{"compound": "rhombohedral K₄CdP₂", "space_group": "R3̄m, no. 166", "system": "+1% [0001] uniaxial strain", "method": "MACE-MPA-0 (machine-learned potential)", "energy difference ΔE with respect to the unstrained lattice [meV/atom]": 0.445, "σ (uniaxial, tension positive) [GPa]": 0.393}